Within r²SCAN, Bi2S4Sr (Pnma) (spin polarization neglected) is found to have a formation enthalpy of -1.0 eV per atom. GeTe (P6_3mc) (spin polarization neglected) was studied in r²SCAN+rVV10, where its formation enthalpy equals 0.0 eV per atom. In the lab, GeTe (R3m) shows a formation enthalpy of -33.4 kJ/mol (298 K). Within r²SCAN, Al2MgNb4O10 (Pnnm) is found to have a formation enthalpy of -2.8 eV per atom. Within r²SCAN+rVV10, BiClO (P4/ncc) is found to have a formation enthalpy of -1.5 eV per atom. Experimentally, BiClO (P4/nmm) has a formation enthalpy of -371 kJ/mol (298 K). Cu4Ge9O20 (I4_1/a) was studied in r²SCAN+U, where its formation enthalpy equals -1.6 eV per atom. La2O4 (C2/m) was studied in r²SCAN, where its formation enthalpy equals -3.1 eV per atom. Ag2Ge2Sb2Se5S (Pc) was studied in r²SCAN, where its formation enthalpy equals -0.2 eV per atom. ITe4 (R-3m) was studied in rev-vdW-DF2, where its formation enthalpy equals 0.1 eV per atom.